First-principles data

## (0001) surface of AlN with three fluorine atoms for every four outermost aluminum atoms, Zn atom (in C2H5Zn; bonded to C, and to 3 F of the surface) of reacted ZnEt2 (split into C2H5Zn (on F) and C2H5 (on Al)), θ = 1.00 nm⁻²
HSE06 ΔSCF on r2SCAN+rVV10 geometries results
remark: not checked against measurements; the slab has an unscreened polarization field; other products may be lower
Zn 2p3/2 CLS relative to Zn with 2 C neighbors in gaseous Zn(C2H5)2: -0.46 eV

## clean wurtzite ZnO(101̄0), surface Zn atom (bonded to 3 O, and to F of the adsorbate; 1.0 Å below the adsorbate-free surface's top heavy atom; Zn-O 1.92 to 1.97 Å, Zn-adsorbate F 1.97 Å) beside the adsorbed product of the step WF5* → WF4* + F* (earlier: WF6 dissociates at its bond to F), θ = 0.75 nm⁻²
HSE06 ΔSCF on r2SCAN+rVV10 geometries results
remark: its lab check passed, but had no case like this; the product may have lower forms
Zn 2p3/2 relative binding energy (substrate line set to zero): 0.90 eV